Calculated properties

Compound, Space group, lab value, Theory, E_form [eV/atom]
PdS, P4_2/mmc, PdS (P42/m): formation enthalpy = -75 kJ/mol, PET-MAD-S 1.6 (machine-learned potential), -0.50